| formula | case | method | remark | result |
|---|---|---|---|---|
| hydroxylated α-cristobalite SiO2(101) (single silanols, 4.9 OH/nm²) | band of the Hf-Cl stretch of Cl bonded to Hf (2 modes per cell) at the reacting site after the step O-HfCl3* + H2O2 → O-HfCl2(OOH)* + HCl (earlier: HfCl4 binds at O-H and loses Cl as HCl), slab model with a cell area of 1.6 nm² | r²SCAN+rVV10 | not checked against measurements; the product may have lower forms; less sure, as it couples to atoms that were held | infrared intensity (per cell, field normal to the surface) 41 km/mol |
| adsorbate-free Si(111)-2×2 surface with adatoms | band of the rock of PH2 bonded to Si (one mode per cell) at the reacting site after the step PH3(g) → PH2* + H* (at an adatom and the nearest rest atom (bare Si and bare Si)), slab model with a cell area of 1.5 nm² | r²SCAN+rVV10 | not checked against measurements; the product may have lower forms | infrared intensity (per cell, field normal to the surface) 0.0 km/mol |
| bare amorphous InGaZnO4 | band of the symmetric C-H stretch of CH3 bonded to Al (one mode per cell) at the reacting site after the step AlMe2* → AlMe* + Me* (earlier: AlMe3 monomer dissociates at its bond to Me), 1.2 nm² cell | PBEsol | not checked against measurements; one small patch, and a learned potential made the glass; the product may have lower forms; rough, from few k-points | infrared intensity (per cell, summed over both in-plane directions) 2.2 km/mol |
| Ge(110) slab with H atoms on the remaining surface sites | band of the bend of GeH bonded to three Ge (2 modes per cell) beside the reacting site before the step SiH2Cl2(g) → SiHCl2* + H* (at two bonded surface atoms (bare Ge and bare Ge)), slab model with a cell area of 1.4 nm² | r²SCAN+rVV10 | not checked against measurements | infrared intensity (per cell, field normal to the surface) 1.5 km/mol |
| (0001)-oriented β-Si3N4 with 6.0 NH2 and 6.0 NH surface species per nm² | band of the wag of CH2 bonded to two C (one mode per cell) at the reacting site after the step N-H* + Si(nPr)(OMe)3 → N-Si(nPr)(OMe)2* + MeOH, slab model with a cell area of 1.5 nm² | PBEsol | not checked against measurements; the product may have lower forms; rough, from few k-points | infrared intensity (per cell, summed over both in-plane directions) 12 km/mol |
| hydroxylated (-111) surface of monoclinic HfO2 with 2.3 terminal OH/nm² and 2.3 bridging OH/nm² | band of the C-C stretch of CH2 bonded to C and Si (mixed with the C-C stretch of CH3 bonded to C; rock of CH3 bonded to C; the lower in wavenumber of 2 such; one mode per cell) at the reacting site after the step O-H* + Si(nPr)Cl3 → O-Si(nPr)Cl2* + HCl, slab model with a cell area of 1.3 nm² | PBEsol | not checked against measurements; the product may have lower forms | infrared intensity (per cell, field normal to the surface) 11 km/mol |
| hydroxyl-terminated α-Al2O3(0001) (15.3 μ-OH/nm²) | band of the symmetric Si-Cl stretch of Cl bonded to Si (mixed with the motion of the slab's own bonds; one mode per cell) at the reacting site after the step O-H* + SiCl4 → O-SiCl3* + HCl, slab model with a cell area of 1.4 nm² | r²SCAN+rVV10 | not checked against measurements; the product may have lower forms; less sure, as it couples to atoms that were held | infrared intensity (per cell, field normal to the surface) 31 km/mol |